Computed values

Calculations on orthorhombic CoFe3Mn2Sc2C2 (Fmmm) with PBEsol yield a mean distance from Fe to its 2 nearest neighbours of 1.899 Å.